Computed values

K2PtAs2 (Cmcm) was studied in DFT (r2SCAN), where its ΔE_f equals -0.6 eV atom⁻¹.
Within DFT (LDA), NiCuIn4 (I422) (remark: doubtful: it includes the strain energy of another functional's geometry) is found to have a ΔE_f of -0.1 eV atom⁻¹.
Within PET-OMAD-S (machine-learned potential), HfAg5 (P-62m) is found to have a ΔE_f of 0.0 eV atom⁻¹.
Within MACE-MPA-0 (machine-learned potential), TaSi2C3 (P3m1) is found to have a ΔE_f of -0.1 eV atom⁻¹.
Within MACE-MPA-0 (machine-learned potential), LaGaSi (C2/m) is found to have a ΔE_f of -0.6 eV atom⁻¹.
Sr2MgIn3 (Cm) was studied in OFR2 (remark: doubtful: it includes the strain energy of another functional's geometry), where its ΔE_f equals -0.5 eV atom⁻¹.
Within PET-OMat-S (machine-learned potential), Rb3K3TeS2Se3 (R3) is found to have a ΔE_f of -0.9 eV atom⁻¹.
Within hybrid DFT (HSE06), VP2 (C2/m) is found to have a ΔE_f of -0.7 eV atom⁻¹.
TaMoSi3C5 (R3m) was studied in DFT-PBEsol, where its ΔE_f equals 0.1 eV atom⁻¹.
Y2AgSn (Amm2) was studied in MS-PBEl, where its ΔE_f equals -0.6 eV atom⁻¹.
Within DFT (LDA), LaNi4Zn2 (I4/mmm) is found to have a ΔE_f of -0.3 eV atom⁻¹.
SnGe4O9 (C2) was studied in hybrid DFT (HSE06) (remark: doubtful: it includes the strain energy of another functional's geometry), where its ΔE_f equals -1.6 eV atom⁻¹.
NaAgGa2S4 (I-4) was studied in MACE-MPA-0+D3(BJ) (machine-learned potential), where its ΔE_f equals -0.8 eV atom⁻¹.
Zr4PdAu (P4/mmm) was studied in BLYP (remark: doubtful: it includes the strain energy of another functional's geometry), where its ΔE_f equals -0.5 eV atom⁻¹.
Within SOGGA11, PdAuMg (I4mm) is found to have a ΔE_f of -0.5 eV atom⁻¹.
Within hybrid DFT (HSE06), AuSO4 (I-4) is found to have a ΔE_f of -0.7 eV atom⁻¹.